DFT results

BaAu2GaGe (space group P4/nmm) | DFT-r2SCAN | reflectance (450 nm): 48 % | reflectance (550 nm): 57 % | reflectance (633 nm): 58 % | reflectance (650 nm): 58 %
NiPdPtGa (space group F-43m) | DFT-r2SCAN | reflectance (450 nm): 53 % | reflectance (550 nm): 45 % | reflectance (633 nm): 47 % | reflectance (650 nm): 49 %
Ni2GaGe3 (space group C2221) | DFT-r2SCAN | reflectance (450 nm): 58 % | reflectance (550 nm): 55 % | reflectance (633 nm): 57 % | reflectance (650 nm): 58 %
SrAgZn2 (space group R3m) | DFT-r2SCAN | reflectance (450 nm): 59 % | reflectance (550 nm): 65 % | reflectance (633 nm): 65 % | reflectance (650 nm): 67 %
Sc7C5 (space group C2/m) | DFT-r2SCAN | reflectance (450 nm): 40 % | reflectance (550 nm): 40 % | reflectance (633 nm): 40 % | reflectance (650 nm): 40 %
Ba2EuO4 (space group I4/mmm) | DFT-r2SCAN | reflectance (450 nm): 30 % | reflectance (550 nm): 35 % | reflectance (633 nm): 20 % | reflectance (650 nm): 19 %
Sr2AgIn3Sn4 (space group P-4m2) | DFT-r2SCAN | reflectance (450 nm): 61 % | reflectance (550 nm): 57 % | reflectance (633 nm): 60 % | reflectance (650 nm): 59 %
Mg2Pd4Cu3 (space group C2/m) | DFT-r2SCAN | reflectance (450 nm): 55 % | reflectance (550 nm): 59 % | reflectance (633 nm): 62 % | reflectance (650 nm): 63 %
MgHfPtCu (space group F-43m) | DFT-r2SCAN | reflectance (450 nm): 39 % | reflectance (550 nm): 33 % | reflectance (633 nm): 51 % | reflectance (650 nm): 55 %
SrNi6Zn6 (space group Immm) | DFT-r2SCAN | reflectance (450 nm): 50 % | reflectance (550 nm): 59 % | reflectance (633 nm): 64 % | reflectance (650 nm): 65 %
Sr2ScPt4Al3 (space group P-4m2) | DFT-r2SCAN | reflectance (450 nm): 45 % | reflectance (550 nm): 50 % | reflectance (633 nm): 62 % | reflectance (650 nm): 61 %
AgAu5Ge (space group P4/mmm) | DFT-r2SCAN | reflectance (450 nm): 57 % | reflectance (550 nm): 70 % | reflectance (633 nm): 76 % | reflectance (650 nm): 77 %
Sr4PtCu3 (space group Pmm2) | DFT-r2SCAN | reflectance (450 nm): 43 % | reflectance (550 nm): 54 % | reflectance (633 nm): 55 % | reflectance (650 nm): 55 %
BaAg2Al5 (space group Immm) | DFT-r2SCAN | reflectance (450 nm): 63 % | reflectance (550 nm): 65 % | reflectance (633 nm): 62 % | reflectance (650 nm): 60 %
Ni4InSb12 (space group Im-3) | DFT-r2SCAN | reflectance (450 nm): 61 % | reflectance (550 nm): 62 % | reflectance (633 nm): 57 % | reflectance (650 nm): 57 %
CuSbSe3 (space group Cmc21) | r2SCAN+rVV10 | reflectance (450 nm): 31 % | reflectance (550 nm): 25 % | reflectance (633 nm): 36 % | reflectance (650 nm): 38 %
Sr2CuAg3 (space group Fmmm) | DFT-r2SCAN | reflectance (450 nm): 58 % | reflectance (550 nm): 64 % | reflectance (633 nm): 59 % | reflectance (650 nm): 59 %
LaYAgGa (space group F-43m) | DFT-r2SCAN | reflectance (450 nm): 55 % | reflectance (550 nm): 52 % | reflectance (633 nm): 50 % | reflectance (650 nm): 51 %
Ba2Pd6GeB (space group R-3m) | DFT-r2SCAN | reflectance (450 nm): 42 % | reflectance (550 nm): 53 % | reflectance (633 nm): 51 % | reflectance (650 nm): 48 %
Y6RhCu5 (space group Cmmm) | DFT-r2SCAN | reflectance (450 nm): 35 % | reflectance (550 nm): 39 % | reflectance (633 nm): 49 % | reflectance (650 nm): 53 %
Ti3NiIr2Al3 (space group P-62m) | DFT-r2SCAN | reflectance (450 nm): 55 % | reflectance (550 nm): 53 % | reflectance (633 nm): 57 % | reflectance (650 nm): 59 %
ScCo3C (space group Pm-3m) | DFT-r2SCAN | reflectance (450 nm): 47 % | reflectance (550 nm): 48 % | reflectance (633 nm): 51 % | reflectance (650 nm): 49 %
Zr4Ni3As8 (space group P-4m2) | DFT-r2SCAN | reflectance (450 nm): 54 % | reflectance (550 nm): 54 % | reflectance (633 nm): 59 % | reflectance (650 nm): 59 %
Pd8TeSe2 (space group C2/m) | DFT-r2SCAN | reflectance (450 nm): 50 % | reflectance (550 nm): 51 % | reflectance (633 nm): 56 % | reflectance (650 nm): 57 %
BaSrIn2Ge2 (space group P-3m1) | DFT-r2SCAN | reflectance (450 nm): 43 % | reflectance (550 nm): 41 % | reflectance (633 nm): 43 % | reflectance (650 nm): 43 %
Ba2Pt (space group P-3m1) | r2SCAN+rVV10 | reflectance (450 nm): 22 % | reflectance (550 nm): 35 % | reflectance (633 nm): 45 % | reflectance (650 nm): 46 %
ordered Pt2Sn0.5Ge0.5 (space group C2/c) | DFT-r2SCAN | reflectance (450 nm): 53 % | reflectance (550 nm): 57 % | reflectance (633 nm): 58 % | reflectance (650 nm): 59 %
Y2TiGaN (space group P4/mmm) | DFT-r2SCAN | reflectance (450 nm): 49 % | reflectance (550 nm): 50 % | reflectance (633 nm): 52 % | reflectance (650 nm): 53 %
La2MgZn3Ga4 (space group P-4m2) | DFT-r2SCAN | reflectance (450 nm): 57 % | reflectance (550 nm): 56 % | reflectance (633 nm): 59 % | reflectance (650 nm): 59 %
Ag7Au5 (space group C2/m) | DFT-r2SCAN | reflectance (450 nm): 52 % | reflectance (550 nm): 88 % | reflectance (633 nm): 93 % | reflectance (650 nm): 93 %
SrPd4Sn12 (space group Im-3) | DFT-r2SCAN | reflectance (450 nm): 66 % | reflectance (550 nm): 67 % | reflectance (633 nm): 64 % | reflectance (650 nm): 63 %
TiW2Si6 (space group C222) | DFT-r2SCAN | reflectance (450 nm): 51 % | reflectance (550 nm): 52 % | reflectance (633 nm): 51 % | reflectance (650 nm): 51 %